First-principles data

LAK on r²SCAN geometries run on indium gallium oxide (amorphous, 3 In per 1 Ga), Ga atom (bonded to 5 O at 1.87 to 2.04 Å), pristine structure from quench run 7 (remark: such values missed their lab check; a learned potential made the glass) finished: quadrupole interaction constant C_Q of the ⁷¹Ga nucleus = 21.5 MHz
HSE06 on r²SCAN geometries run on amorphous mixed oxide of indium, gallium and zinc in the atomic proportions 3:1:1, Ga atom (bonded to 4 O; to 5 O without the defect; 2.12 Å from the defect) at an O vacancy (charge +2; the missing O was bonded to 2 In and 1 Ga; nearest metals Ga at 2.1 Å, In at 2.2 Å, In at 2.3 Å, In at 3.1 Å and Zn at 3.4 Å) (remark: such values missed their lab check; a learned potential made the glass) finished: quadrupole interaction constant C_Q of the ⁷¹Ga nucleus = 9.5 MHz
HSE06 on r²SCAN geometries run on indium gallium oxide (amorphous, 1 In per 5 Ga), Ga atom (neighbours O at 1.84, 1.84 and 1.86 Å; H at 1.67 and 1.93 Å; nearest metal In at 2.91 Å; 1.61 Å from the defect) at an O vacancy holding two H (charge 0; as two H on metals; the missing O was bonded to 1 In and 2 Ga; nearest metals Ga at 1.6 Å, Ga at 2.1 Å, In at 2.4 Å, Ga at 3.2 Å and Ga at 3.6 Å) (remark: such values missed their lab check; a learned potential made the glass) finished: quadrupole interaction constant C_Q of the ⁷¹Ga nucleus = 32.7 MHz, asymmetry parameter η of the electric field gradient tensor = 0.17
LAK on r²SCAN geometries run on amorphous mixed oxide of indium, gallium and zinc in the atomic proportions 1:3:6, Ga atom (bonded to 4 O; 3.74 Å from the defect) at an O vacancy holding one H (charge +1; as H on metal; the missing O was bonded to 2 Ga and 2 Zn; nearest metals Zn at 1.8 Å, Ga at 1.9 Å, Ga at 2.4 Å, Zn at 2.4 Å and Ga at 3.5 Å) (remark: such values missed their lab check; a learned potential made the glass) finished: quadrupole interaction constant C_Q of the ⁷¹Ga nucleus = 17.2 MHz
LAK on r²SCAN geometries run on amorphous mixed oxide of indium, gallium and zinc in the atomic proportions 2:3:1, Ga atom (bonded to 5 O at 1.81 to 2.06 Å), pristine structure from quench run 6 (remark: such values missed their lab check; a learned potential made the glass) finished: quadrupole interaction constant C_Q of the ⁷¹Ga nucleus = -37.1 MHz
DFT (r2SCAN) run on amorphous mixed oxide of indium, gallium and zinc in the atomic proportions 1:4:1, Ga atom (neighbours O at 1.85, 1.89, 1.94 and 2.00 Å; H at 1.63 Å; nearest metal Ga at 3.09 Å; 1.63 Å from the defect) at interstitial H (charge -1; as H on metal; nearest metals Ga at 1.6 Å, Zn at 1.8 Å, Ga at 2.8 Å, Ga at 2.9 Å and Ga at 3.0 Å) (remark: such values missed their lab check; a learned potential made the glass; usually not the lowest form at this charge) finished: quadrupole interaction constant C_Q of the ⁷¹Ga nucleus = 21.9 MHz, asymmetry parameter η of the electric field gradient tensor = 0.76
HSE06 on r²SCAN geometries run on amorphous-phase Ga2O3, Ga atom (bonded to 5 O; 3.25 Å from the defect) at interstitial H (charge -1; as H on metal; nearest metals Ga at 1.6 Å, Ga at 2.5 Å, Ga at 3.0 Å, Ga at 3.2 Å and Ga at 3.3 Å) (remark: such values missed their lab check; a learned potential made the glass; usually not the lowest form at this charge; includes a lasting rearrangement of the glass) finished: quadrupole interaction constant C_Q of the ⁷¹Ga nucleus = 15.0 MHz
HSE06 on r²SCAN geometries run on a-InGaZnO4 (cooling rate 270 K/ps), Ga atom (neighbours O at 1.88, 1.88, 1.94, 1.96 and 2.10 Å; nearest metal Zn at 2.73 Å; 2.7 Å from the defect) at interstitial H (charge +1; as a hydroxyl; nearest metals Zn at 2.3 Å, Zn at 2.5 Å, Ga at 2.7 Å, Ga at 3.0 Å and In at 3.0 Å) (remark: such values missed their lab check; a learned potential made the glass) finished: quadrupole interaction constant C_Q of the ⁷¹Ga nucleus = -6.6 MHz, asymmetry parameter η of the electric field gradient tensor = 0.25
r²SCAN with semicore states run on amorphous In-Ga oxide (In:Ga = 2:1), Ga atom (bonded to 5 O at 1.88 to 1.96 Å), defect-free, quenched sample 5 (remark: such values missed their lab check; a learned potential made the glass) finished: quadrupole interaction constant C_Q of the ⁷¹Ga nucleus = 25.7 MHz
HSE06 on r²SCAN geometries run on amorphous mixed oxide of indium, gallium and zinc in the atomic proportions 3:2:1, Ga atom (bonded to 5 O; 3.98 Å from the defect) at an O vacancy holding one H (charge +1; as H on metal; the missing O was bonded to 2 In, 1 Ga and 1 Zn; nearest metals Ga at 1.8 Å, Zn at 2.1 Å, In at 2.2 Å, In at 2.5 Å and In at 3.4 Å) (remark: such values missed their lab check; a learned potential made the glass) finished: quadrupole interaction constant C_Q of the ⁷¹Ga nucleus = -14.1 MHz
LAK on r²SCAN geometries run on indium gallium oxide (amorphous, 1 In per 2 Ga), Ga atom (bonded to 5 O; 2.87 Å from the defect) at an O vacancy holding one H (charge +1; as H on metal; the missing O was bonded to 3 Ga; nearest metals Ga at 1.9 Å, Ga at 2.3 Å, Ga at 2.7 Å, Ga at 2.9 Å and Ga at 2.9 Å) (remark: such values missed their lab check; a learned potential made the glass) finished: quadrupole interaction constant C_Q of the ⁷¹Ga nucleus = -10.1 MHz
DFT (r2SCAN) run on amorphous In-Ga-Zn oxide (In:Ga:Zn = 1:1:2), Ga atom (bonded to 4 O; 3.16 Å from the defect) at an O vacancy holding one H (charge +1; as H on metal; the missing O was bonded to 1 In and 2 Zn; nearest metals Zn at 1.9 Å, Zn at 1.9 Å, In at 2.8 Å, Ga at 3.2 Å and Ga at 3.4 Å) (remark: such values missed their lab check; a learned potential made the glass) finished: quadrupole interaction constant C_Q of the ⁷¹Ga nucleus = 30.9 MHz, asymmetry parameter η of the electric field gradient tensor = 0.68
LAK on r²SCAN geometries run on gallium zinc oxide (amorphous, 1 Ga per 1 Zn), Ga atom (bonded to 4 O at 1.79 to 1.87 Å), pristine structure from quench run 8 (remark: such values missed their lab check; a learned potential made the glass) finished: quadrupole interaction constant C_Q of the ⁷¹Ga nucleus = 14.5 MHz
LAK on r²SCAN geometries run on amorphous mixed oxide of indium, gallium and zinc in the atomic proportions 1:2:1, Ga atom (bonded to 5 O and 1 H; to 4 O without the defect; 1.81 Å from the defect) at interstitial H (charge -1; as H on metal; nearest metals Zn at 1.6 Å, Ga at 1.8 Å, Ga at 2.6 Å, Ga at 3.2 Å and In at 3.2 Å) (remark: such values missed their lab check; a learned potential made the glass; usually not the lowest form at this charge; includes a lasting rearrangement of the glass; the sign means little, as η is near 1) finished: quadrupole interaction constant C_Q of the ⁷¹Ga nucleus = 11.6 MHz
LAK on r²SCAN geometries run on gallium zinc oxide (amorphous, 2 Ga per 1 Zn), Ga atom (bonded to 4 O; 2.48 Å from the defect) at interstitial H (charge -1; as a hydroxyl; nearest metals Zn at 2.3 Å, Ga at 2.4 Å, Ga at 2.5 Å, Ga at 2.7 Å and Ga at 2.8 Å) (remark: such values missed their lab check; a learned potential made the glass; metals trap two of the electrons; includes a lasting rearrangement of the glass) finished: quadrupole interaction constant C_Q of the ⁷¹Ga nucleus = -28.7 MHz
LAK on r²SCAN geometries run on gallium zinc oxide (amorphous, 1 Ga per 5 Zn), Ga atom (bonded to 4 O; to 5 O without the defect; 3.08 Å from the defect) at an O vacancy holding one H (charge -1; as H on metal; the missing O was bonded to 1 Ga and 3 Zn; nearest metals Ga at 1.6 Å, Zn at 1.8 Å, Zn at 2.1 Å, Zn at 2.7 Å and Ga at 3.2 Å) (remark: such values missed their lab check; a learned potential made the glass; metals trap two of the electrons, and in HSE06 such forms are almost never as stable as charge +1) finished: quadrupole interaction constant C_Q of the ⁷¹Ga nucleus = -17.1 MHz
HSE06 on r²SCAN geometries run on amorphous mixed oxide of indium, gallium and zinc in the atomic proportions 1:3:2, Ga atom (bonded to 5 O; 3.31 Å from the defect) at an O vacancy holding two H (charge 0; as two H on metals; the missing O was bonded to 1 Ga and 3 Zn; nearest metals Zn at 1.7 Å, Zn at 2.0 Å, Ga at 2.3 Å, Zn at 2.9 Å and Ga at 3.2 Å) (remark: such values missed their lab check; a learned potential made the glass) finished: quadrupole interaction constant C_Q of the ⁷¹Ga nucleus = -7.2 MHz
LAK on r²SCAN geometries run on indium gallium oxide (amorphous, 1 In per 1 Ga), Ga atom (neighbours O at 1.80, 1.82, 1.85 and 1.93 Å; nearest metal In at 3.00 Å; 3.06 Å from the defect) at interstitial H (charge +1; as a hydroxyl; nearest metals In at 2.5 Å, Ga at 2.5 Å, Ga at 2.7 Å, Ga at 3.1 Å and Ga at 3.1 Å) (remark: such values missed their lab check; a learned potential made the glass; includes a lasting rearrangement of the glass) finished: quadrupole interaction constant C_Q of the ⁷¹Ga nucleus = 20.3 MHz, asymmetry parameter η of the electric field gradient tensor = 0.17
LAK on r²SCAN geometries run on amorphous Ga-Zn oxide (Ga:Zn = 5:1), Ga atom (bonded to 4 O; 2.63 Å from the defect) at interstitial H (charge -1; as a hydroxyl; nearest metals Ga at 2.4 Å, Ga at 2.5 Å, Ga at 2.6 Å, Ga at 3.1 Å and Ga at 3.2 Å) (remark: such values missed their lab check; a learned potential made the glass; metals trap two of the electrons; includes a lasting rearrangement of the glass) finished: quadrupole interaction constant C_Q of the ⁷¹Ga nucleus = 18.4 MHz
DFT (r2SCAN) run on gallium zinc oxide (amorphous, 1 Ga per 2 Zn), Ga atom (with a share of the trapped electrons; neighbours O at 1.87, 1.91 and 1.93 Å; nearest metal Zn at 2.51 Å; 1.66 Å from the defect) at an O vacancy (charge 0; the missing O was bonded to 1 Ga and 3 Zn; nearest metals Zn at 1.4 Å, Ga at 1.7 Å, Zn at 1.9 Å, Zn at 2.4 Å and Zn at 3.4 Å) (remark: such values missed their lab check; a learned potential made the glass) finished: quadrupole interaction constant C_Q of the ⁷¹Ga nucleus = -15.1 MHz, asymmetry parameter η of the electric field gradient tensor = 0.52
DFT (r2SCAN) run on amorphous In-Ga-Zn oxide (In:Ga:Zn = 2:1:1), Ga atom (bonded to 4 O; 2.99 Å from the defect) at interstitial H (charge -1; as a hydroxyl; nearest metals Zn at 2.4 Å, Zn at 2.4 Å, Ga at 2.8 Å, In at 2.9 Å and Ga at 3.0 Å) (remark: such values missed their lab check; a learned potential made the glass; it may ionize in a larger cell; metals trap two of the electrons, and in HSE06 such forms are almost never as stable as charge +1) finished: quadrupole interaction constant C_Q of the ⁷¹Ga nucleus = 22.1 MHz, asymmetry parameter η of the electric field gradient tensor = 0.86
DFT (r2SCAN) run on amorphous mixed oxide of indium, gallium and zinc in the atomic proportions 2:1:3, Ga atom (bonded to 5 O; 3.66 Å from the defect) at an O vacancy holding one H (charge +1; as H on metal; the missing O was bonded to 3 In and 1 Zn; nearest metals In at 2.0 Å, In at 2.1 Å, Zn at 2.5 Å, In at 2.6 Å and Zn at 3.2 Å) (remark: such values missed their lab check; a learned potential made the glass) finished: quadrupole interaction constant C_Q of the ⁷¹Ga nucleus = -10.5 MHz, asymmetry parameter η of the electric field gradient tensor = 0.89